| Crystal | Symmetry | Case | Functional | Remark | Result |
|---|---|---|---|---|---|
| rhombohedral MgSrSe2 | R-3m | -1.5% biaxial strain in the (0001) plane | PBEsol | - | atomic volume 24.3 Å3/atom |
| tetragonal Zr2SrBaO6 | P4/mmm | P4/mmm order with 67% unlike pairs | HSE06@PBE | doubtful: the cells may differ in a second way, such as a distortion that only some of them made, so their differences needn't come from the stated change | calculated VBM–CBM gap 5.05 eV |
| orthorhombic Pt3Cs2S2Se2 | Fmm2 | - | PBEsol | - | formation energy per atom -0.73 eV/atom |
| GaAl4P5 | Imm2 | at 0.5 GPa | MACE-MPA-0 (machine-learned potential) | - | atomic volume 20.6 Å3/atom |